Calculated properties

Formula  Space group  Case  experiment  Theory  Bulk modulus B0 [GPa]
bcc Mo  -  -  bulk modulus = 261.2 GPa  PBEsol  280
ordered AlSe₀.₇₅S₀.₂₅  P3m1, trigonal  -  -  PBE+D3(BJ)  31
face-centered cubic Pt  -  -  bulk modulus = 282.7 GPa (298 K)  r2SCAN  274
MgPd  Pm3̄m, cubic  using the MgAg cell parameters  -  PBE  47